| crystal | case | theory | remark | shortest bond length Co-Co [Å] | longest bond length Co-Co [Å] | bond length Co-O (to the adsorbate) [Å] | bond length Co-C (to the adsorbate) [Å] |
|---|---|---|---|---|---|---|---|
| Co(0001) (clean surface) | surface Co atom (bonded to 9 Co, and to O and C of the adsorbate; 0.1 Å above the adsorbate-free surface's top heavy atom) beside the adsorbed product of the step OMe* → O* + CH3* (earlier: OMe is adsorbed alone), coverage 1.19 × 10¹⁴ cm⁻² | r²SCAN+rVV10 | the product may have lower forms | 2.41 | 2.54 | 1.93 | 2.25 |